| Compound | Symmetry | System | Method | Remark | Result |
|---|---|---|---|---|---|
| Hg2MgTe3 | I4/mmm | - | LDA | - | mean density of states in a window of roughly ±0.2 eV centred on EF 0.399 states/eV per atom |
| Bi3Hg4Rb | P4/mmm | - | r2SCAN+D3(BJ) | doubtful | mean density of states in a window of roughly ±0.2 eV centred on EF 0.402 states/eV per atom |
| Al2CoSi2 | C2/m | - | LDA | - | mean density of states in a window of roughly ±0.2 eV centred on EF 0.290 states/eV per atom |
| Sn3P4 | P-43m | in the unit cell of Ge3P4 | revTPSS | - | mean density of states in a window of roughly ±0.2 eV centred on EF 0.057 states/eV per atom |
| SnNiAuAg | P3m1 | external pressure of 5 GPa | HSE06 | - | mean density of states in a window of roughly ±0.2 eV centred on EF 0.265 states/eV per atom |
| RhIr2Nb | Cmcm | - | vdW-DF-C09 | - | mean density of states in a window of roughly ±0.2 eV centred on EF 0.453 states/eV per atom |
| AgNb3 | Pm-3n | - | optB88-vdW | - | mean density of states in a window of roughly ±0.2 eV centred on EF 1.459 states/eV per atom; isotropic shear modulus μ (Hill approximation) 50.74 GPa; polycrystalline Young's modulus (Hill) 138.4 GPa; elastic stiffness coefficient c11 303.2 GPa; elastic stiffness coefficient c12 101.5 GPa; elastic stiffness coefficient c44 30.81 GPa |
| Pd3Co5 | Pmm2 | - | BEEF-vdW | - | mean density of states in a window of roughly ±0.2 eV centred on EF 0.862 states/eV per atom; spin polarisation in the vicinity of the Fermi level -70.93 %; largest local magnetic moment (spin contribution) 1.875 Bohr magnetons |
| Rh5Hf | Cmmm | (100) plane strained biaxially by +3% | rev-vdW-DF2 | - | mean density of states in a window of roughly ±0.2 eV centred on EF 1.184 states/eV per atom |
| NiPt6In | P4/mmm | -1% biaxial strain in the (100) plane | r²SCAN | - | mean density of states in a window of roughly ±0.2 eV centred on EF 1.184 states/eV per atom; E_strain 2.129 meV/atom; mean in-plane stress (negative in compression) -2.431 GPa |
| ZrNi2Si2 | I4/mmm | - | HSE06 | - | mean density of states in a window of roughly ±0.2 eV centred on EF 0.359 states/eV per atom |
| chromium(III) nitride | P63/mmc | -1% uniaxial strain parallel to [1-100] | LDA | - | mean density of states in a window of roughly ±0.2 eV centred on EF 0.692 states/eV per atom |
| Nb3Hf2Te4 | Cm | strained +2.4% in shear between [001] and [010] | PBEsol | - | mean density of states in a window of roughly ±0.2 eV centred on EF 0.446 states/eV per atom; E_strain 2.429 meV/atom; τ 1.456 GPa |
| PdTa3 | Cmmm | - | PBEsol | - | mean density of states in a window of roughly ±0.2 eV centred on EF 0.937 states/eV per atom; average Fermi velocity 4.098 10⁵ m/s; isotropic shear modulus μ (Hill approximation) 66.00 GPa; polycrystalline Young's modulus (Hill) 179.6 GPa; ν (Hill average) 0.360; polycrystalline longitudinal elastic wave velocity vl 4.335 km s⁻¹ |
| YbNiAs | P-62m | at 6 GPa | r²SCAN | - | mean density of states in a window of roughly ±0.2 eV centred on EF 0.503 states/eV per atom |
| HgNi6Mn | P-6m2 | - | PBEsol | - | mean density of states in a window of roughly ±0.2 eV centred on EF 1.118 states/eV per atom; spin polarisation in the vicinity of the Fermi level -47.60 %; largest local magnetic moment (spin contribution) 3.319 Bohr magnetons |